Calculated properties

According to DFT (r2SCAN), Ca$_6$AlSi$_2$ in Immm has an average atomic basin volume of calcium from Bader analysis of 18.0 Å3, an average atomic basin volume of aluminum from Bader analysis of 60.3 Å3 and an average atomic basin volume of silicon from Bader analysis of 42.7 Å3.
At the r2SCAN+U level, BaSrCu2O4 in P4/mmm shows an average atomic basin volume of barium from Bader analysis of 22.3 Å3, an average atomic basin volume of strontium from Bader analysis of 15.3 Å3, an average atomic basin volume of copper from Bader analysis of 12.3 Å3 and an average atomic basin volume of oxygen from Bader analysis of 12.7 Å3.
At the DFT (r2SCAN) level, WPt6Cu in P4/mmm shows an average atomic basin volume of tungsten from Bader analysis of 12.3 Å3, an average atomic basin volume of platinum from Bader analysis of 16.0 Å3 and an average atomic basin volume of copper from Bader analysis of 10.4 Å3.
At the DFT (r2SCAN) level, CaGaF$_6$ in Fm$\bar{3}$m shows an average atomic basin volume of calcium from Bader analysis of 12.0 Å3, an average atomic basin volume of gallium from Bader analysis of 6.3 Å3 and an average atomic basin volume of fluorine from Bader analysis of 17.0 Å3.
According to r2SCAN+U, CoFe3V2(PO4)6 in P1 has an average atomic basin volume of cobalt from Bader analysis of 7.7 Å3, an average atomic basin volume of iron from Bader analysis of 7.5 Å3, an average atomic basin volume of vanadium from Bader analysis of 9.0 Å3, an average atomic basin volume of phosphorus from Bader analysis of 2.8 Å3 and an average atomic basin volume of oxygen from Bader analysis of 14.8 Å3.
According to DFT (r2SCAN), Gd3AgSiS7 in P63 has an average atomic basin volume of silver from Bader analysis of 17.1 Å3, an average atomic basin volume of gadolinium from Bader analysis of 16.8 Å3, an average atomic basin volume of silicon from Bader analysis of 5.4 Å3 and an average atomic basin volume of sulfur from Bader analysis of 25.7 Å3.
According to DFT (r2SCAN), SrBe(OH)$_4$ in I4$_1$/acd has an average atomic basin volume of strontium from Bader analysis of 16.6 Å3, an average atomic basin volume of beryllium from Bader analysis of 1.4 Å3, an average atomic basin volume of oxygen from Bader analysis of 16.8 Å3 and an average atomic basin volume of hydrogen from Bader analysis of 2.8 Å3.
According to DFT (r2SCAN), Mg3Sn2 in R-3c has an average atomic basin volume of magnesium from Bader analysis of 8.4 Å3 and an average atomic basin volume of tin from Bader analysis of 50.2 Å3.